DFT results

gas-phase dissociation W(tBu)Cl5⁺ (rearranged) → W(tBu)Cl4⁺ + Cl by ωB97M-V//ωB97X-D3(BJ) (remark: not checked against measurements; a ground state's spin is unsure) -> energy change on dissociation at 0 K 3.23 eV